Relaxed structures from a DFT study of atomic I adsorbed on Ru(0001) precovered with 5.9 Cl per nm²

They can include metastable forms and reference structures, such as a clean host or a free molecule. Learned potentials proposed many of the starting structures, and made any amorphous part.

A slab (Cl6IRu64), relaxed in rev-vdW-DF2 with the first 32 atoms held:
71
Lattice="10.8425 0 0 -5.4212 9.3898 0 0 0 22.5" pbc="T T F"
Ru 0 1.565 6
Ru 2.711 1.565 6
Ru 5.421 1.565 6
Ru 8.132 1.565 6
Ru -1.355 3.912 6
Ru 1.355 3.912 6
Ru 4.066 3.912 6
Ru 6.777 3.912 6
Ru -2.711 6.26 6
Ru 0 6.26 6
Ru 2.711 6.26 6
Ru 5.421 6.26 6
Ru -4.066 8.607 6
Ru -1.355 8.607 6
Ru 1.355 8.607 6
Ru 4.066 8.607 6
Ru 1.355 0.783 8.138
Ru 4.066 0.783 8.138
Ru 6.777 0.783 8.138
Ru 9.487 0.783 8.138
Ru 0 3.13 8.138
Ru 2.711 3.13 8.138
Ru 5.421 3.13 8.138
Ru 8.132 3.13 8.138
Ru -1.355 5.477 8.138
Ru 1.355 5.477 8.138
Ru 4.066 5.477 8.138
Ru 6.777 5.477 8.138
Ru -2.711 7.825 8.138
Ru 0 7.825 8.138
Ru 2.711 7.825 8.138
Ru 5.421 7.825 8.138
Ru 0.001 1.559 10.271
Ru 2.71 1.561 10.267
Ru 5.427 1.568 10.268
Ru 8.131 1.558 10.265
Ru -1.344 3.91 10.269
Ru 1.356 3.912 10.276
Ru 4.072 3.91 10.266
Ru 6.777 3.907 10.265
Ru 2.711 6.249 10.274
Ru -2.71 6.263 10.27
Ru 0.014 6.255 10.278
Ru 5.426 6.259 10.265
Ru -4.059 8.602 10.271
Ru -1.349 8.601 10.268
Ru 1.35 8.602 10.274
Ru 4.079 8.614 10.269
Ru 1.329 0.796 12.328
Ru 4.072 0.765 12.31
Ru 6.801 0.789 12.325
Ru 9.444 0.797 12.335
Ru 0.019 3.084 12.332
Ru 2.749 3.138 12.321
Ru 5.4 3.131 12.328
Ru 8.128 3.147 12.311
Ru -1.365 5.471 12.312
Ru 4.086 5.492 12.319
Ru 6.799 5.47 12.319
Ru -2.711 7.835 12.327
Ru -0.018 7.824 12.334
Ru 2.729 7.808 12.305
Ru 5.415 7.812 12.321
Ru 1.335 5.471 12.353
Cl 8.082 4.715 14.269
Cl 4.174 7.051 14.267
Cl 8.045 0.83 14.39
Cl 0.736 1.933 14.38
Cl 4.154 3.255 14.38
Cl 1.04 5.524 14.642
I -1.401 8.611 14.578

A slab (Cl6IRu64), relaxed in rev-vdW-DF2 with the first 32 atoms held:
71
Lattice="10.8425 0 0 -5.4212 9.3898 0 0 0 22.5" pbc="T T F"
Ru 0 1.565 6
Ru 2.711 1.565 6
Ru 5.421 1.565 6
Ru 8.132 1.565 6
Ru -1.355 3.912 6
Ru 1.355 3.912 6
Ru 4.066 3.912 6
Ru 6.777 3.912 6
Ru -2.711 6.26 6
Ru 0 6.26 6
Ru 2.711 6.26 6
Ru 5.421 6.26 6
Ru -4.066 8.607 6
Ru -1.355 8.607 6
Ru 1.355 8.607 6
Ru 4.066 8.607 6
Ru 1.355 0.783 8.138
Ru 4.066 0.783 8.138
Ru 6.777 0.783 8.138
Ru 9.487 0.783 8.138
Ru 0 3.13 8.138
Ru 2.711 3.13 8.138
Ru 5.421 3.13 8.138
Ru 8.132 3.13 8.138
Ru -1.355 5.477 8.138
Ru 1.355 5.477 8.138
Ru 4.066 5.477 8.138
Ru 6.777 5.477 8.138
Ru -2.711 7.825 8.138
Ru 0 7.825 8.138
Ru 2.711 7.825 8.138
Ru 5.421 7.825 8.138
Ru -0.01 1.568 10.276
Ru 2.727 1.571 10.275
Ru 5.431 1.562 10.277
Ru 8.135 1.562 10.272
Ru -1.354 3.915 10.275
Ru 1.355 3.905 10.26
Ru 4.07 3.913 10.274
Ru 6.782 3.91 10.276
Ru -2.707 6.257 10.274
Ru -0.001 6.252 10.265
Ru 2.722 6.256 10.262
Ru 5.421 6.252 10.275
Ru -4.062 8.59 10.275
Ru -1.354 8.611 10.257
Ru 1.356 8.611 10.263
Ru 4.076 8.604 10.26
Ru 9.493 0.738 12.332
Ru 1.36 0.781 12.291
Ru 4.066 0.76 12.327
Ru 6.794 0.799 12.332
Ru 0.021 3.139 12.328
Ru 2.672 3.144 12.33
Ru 8.133 3.086 12.331
Ru 5.388 3.151 12.337
Ru -1.375 5.477 12.335
Ru 1.355 5.487 12.306
Ru 4.078 5.457 12.335
Ru 6.816 5.498 12.335
Ru 0.011 7.822 12.308
Ru 2.705 7.812 12.306
Ru 5.406 7.835 12.329
Ru -2.677 7.852 12.326
Cl 7.359 1.908 14.391
Cl 1.297 2.852 14.359
Cl 4.737 4.404 14.395
Cl -2.623 5.418 14.393
Cl 5.007 9.086 14.358
Cl -2.249 9.186 14.353
I 1.355 7.041 14.554

A slab (Cl6IRu64), relaxed in rev-vdW-DF2 with the first 32 atoms held:
71
Lattice="10.8425 0 0 -5.4212 9.3898 0 0 0 22.5" pbc="T T F"
Ru 0 1.565 6
Ru 2.711 1.565 6
Ru 5.421 1.565 6
Ru 8.132 1.565 6
Ru -1.355 3.912 6
Ru 1.355 3.912 6
Ru 4.066 3.912 6
Ru 6.777 3.912 6
Ru -2.711 6.26 6
Ru 0 6.26 6
Ru 2.711 6.26 6
Ru 5.421 6.26 6
Ru -4.066 8.607 6
Ru -1.355 8.607 6
Ru 1.355 8.607 6
Ru 4.066 8.607 6
Ru 1.355 0.783 8.138
Ru 4.066 0.783 8.138
Ru 6.777 0.783 8.138
Ru 9.487 0.783 8.138
Ru 0 3.13 8.138
Ru 2.711 3.13 8.138
Ru 5.421 3.13 8.138
Ru 8.132 3.13 8.138
Ru -1.355 5.477 8.138
Ru 1.355 5.477 8.138
Ru 4.066 5.477 8.138
Ru 6.777 5.477 8.138
Ru -2.711 7.825 8.138
Ru 0 7.825 8.138
Ru 2.711 7.825 8.138
Ru 5.421 7.825 8.138
Ru -0.004 1.555 10.277
Ru 2.712 1.564 10.268
Ru 5.426 1.568 10.269
Ru 8.141 1.563 10.277
Ru -1.356 3.905 10.273
Ru 1.366 3.91 10.269
Ru 4.064 3.909 10.269
Ru 6.777 3.915 10.272
Ru 5.429 6.245 10.268
Ru -2.71 6.264 10.264
Ru 0.001 6.26 10.264
Ru 2.716 6.257 10.27
Ru -4.061 8.614 10.275
Ru -1.349 8.6 10.269
Ru 1.357 8.602 10.264
Ru 4.062 8.612 10.274
Ru 6.769 0.744 12.319
Ru 1.367 0.797 12.332
Ru 4.053 0.785 12.317
Ru 0.006 3.142 12.312
Ru 2.723 3.13 12.328
Ru 5.449 3.146 12.328
Ru 8.086 3.133 12.333
Ru -1.337 5.475 12.317
Ru 1.34 5.457 12.317
Ru 4.065 5.488 12.323
Ru 6.813 5.507 12.333
Ru -2.713 7.801 12.326
Ru 0.017 7.842 12.323
Ru 2.713 7.802 12.328
Ru 5.404 7.817 12.302
Ru 9.498 0.803 12.353
Cl 0.046 4.728 14.271
Cl 4.029 6.947 14.267
Cl 6.726 3.104 14.382
Cl -3.272 6.69 14.389
Cl 0.742 8.862 14.375
Cl 9.669 1.03 14.645
I 2.731 1.607 14.578

A slab (Cl6IRu64), relaxed in rev-vdW-DF2 with the first 32 atoms held:
71
Lattice="10.8425 0 0 -5.4212 9.3898 0 0 0 22.5" pbc="T T F"
Ru 0 1.565 6
Ru 2.711 1.565 6
Ru 5.421 1.565 6
Ru 8.132 1.565 6
Ru -1.355 3.912 6
Ru 1.355 3.912 6
Ru 4.066 3.912 6
Ru 6.777 3.912 6
Ru -2.711 6.26 6
Ru 0 6.26 6
Ru 2.711 6.26 6
Ru 5.421 6.26 6
Ru -4.066 8.607 6
Ru -1.355 8.607 6
Ru 1.355 8.607 6
Ru 4.066 8.607 6
Ru 1.355 0.783 8.138
Ru 4.066 0.783 8.138
Ru 6.777 0.783 8.138
Ru 9.487 0.783 8.138
Ru 0 3.13 8.138
Ru 2.711 3.13 8.138
Ru 5.421 3.13 8.138
Ru 8.132 3.13 8.138
Ru -1.355 5.477 8.138
Ru 1.355 5.477 8.138
Ru 4.066 5.477 8.138
Ru 6.777 5.477 8.138
Ru -2.711 7.825 8.138
Ru 0 7.825 8.138
Ru 2.711 7.825 8.138
Ru 5.421 7.825 8.138
Ru 0.005 1.568 10.279
Ru 2.718 1.56 10.266
Ru 5.416 1.569 10.265
Ru 8.144 1.575 10.276
Ru -1.351 3.913 10.283
Ru 1.351 3.907 10.279
Ru 4.068 3.919 10.271
Ru 6.778 3.905 10.273
Ru -2.704 6.255 10.267
Ru 0.002 6.258 10.27
Ru 2.714 6.259 10.267
Ru 5.42 6.253 10.264
Ru -4.07 8.598 10.267
Ru -1.347 8.603 10.263
Ru 1.365 8.599 10.274
Ru 4.073 8.609 10.264
Ru 9.483 0.745 12.329
Ru 1.359 0.791 12.307
Ru 4.069 0.759 12.317
Ru 6.764 0.814 12.302
Ru 2.71 3.089 12.316
Ru 5.425 3.119 12.321
Ru -1.346 5.476 12.319
Ru 1.391 5.502 12.327
Ru 4.031 5.48 12.329
Ru 6.755 5.504 12.319
Ru -2.682 7.83 12.316
Ru 0.006 7.824 12.323
Ru 5.435 7.792 12.326
Ru 2.742 7.854 12.327
Ru -0.005 3.124 12.372
Ru 8.128 3.148 12.352
Cl 1.51 2.098 14.32
Cl 6.504 2.355 14.323
Cl -1.315 4.184 14.338
Cl 2.691 5.37 14.382
Cl 6.258 6.693 14.372
Cl 3.323 9.079 14.382
I -1.219 8.623 14.589

A slab (Cl6IRu64), relaxed in rev-vdW-DF2 with the first 32 atoms held:
71
Lattice="10.8425 0 0 -5.4212 9.3898 0 0 0 22.5" pbc="T T F"
Ru 0 1.565 6
Ru 2.711 1.565 6
Ru 5.421 1.565 6
Ru 8.132 1.565 6
Ru -1.355 3.912 6
Ru 1.355 3.912 6
Ru 4.066 3.912 6
Ru 6.777 3.912 6
Ru -2.711 6.26 6
Ru 0 6.26 6
Ru 2.711 6.26 6
Ru 5.421 6.26 6
Ru -4.066 8.607 6
Ru -1.355 8.607 6
Ru 1.355 8.607 6
Ru 4.066 8.607 6
Ru 1.355 0.783 8.138
Ru 4.066 0.783 8.138
Ru 6.777 0.783 8.138
Ru 9.487 0.783 8.138
Ru 0 3.13 8.138
Ru 2.711 3.13 8.138
Ru 5.421 3.13 8.138
Ru 8.132 3.13 8.138
Ru -1.355 5.477 8.138
Ru 1.355 5.477 8.138
Ru 4.066 5.477 8.138
Ru 6.777 5.477 8.138
Ru -2.711 7.825 8.138
Ru 0 7.825 8.138
Ru 2.711 7.825 8.138
Ru 5.421 7.825 8.138
Ru 0 1.56 10.267
Ru 2.713 1.562 10.27
Ru 5.424 1.562 10.269
Ru 8.136 1.566 10.269
Ru -1.344 3.908 10.277
Ru 1.366 3.909 10.266
Ru 4.059 3.903 10.272
Ru 6.781 3.913 10.271
Ru 5.423 6.246 10.268
Ru -2.706 6.263 10.261
Ru 0.006 6.258 10.267
Ru 2.721 6.254 10.271
Ru -4.059 8.617 10.276
Ru -1.356 8.607 10.271
Ru 1.359 8.604 10.272
Ru 4.062 8.606 10.269
Ru 1.315 0.786 12.335
Ru 4.036 0.802 12.332
Ru 6.781 0.767 12.317
Ru 9.512 0.79 12.329
Ru 0.02 3.147 12.319
Ru 2.728 3.097 12.336
Ru 5.464 3.142 12.325
Ru 8.113 3.121 12.325
Ru -1.362 5.496 12.337
Ru 1.351 5.45 12.316
Ru 4.076 5.488 12.324
Ru 6.806 5.495 12.316
Ru -2.707 7.822 12.32
Ru 0.003 7.836 12.315
Ru 2.689 7.821 12.332
Ru 5.4 7.783 12.309
Cl 0.309 4.547 14.325
Cl -2.733 6.462 14.308
Cl -0.047 0.719 14.386
Cl 3.483 2.016 14.383
Cl 6.876 3.128 14.389
Cl 4.554 6.616 14.379
I 1.23 8.599 14.592
